{"compound": "InGaZnO4 (amorphous)", "system": "O atom (bonded to 2 In and 1 Zn at 1.97 to 2.10 Å), defect-free quenched configuration #6", "method": "r2SCAN", "remark": "such values missed their lab check; a learned potential made the glass", "quadrupole coupling C_Q of ¹⁷O [MHz]": 3.94, "field-gradient asymmetry η": 0.67}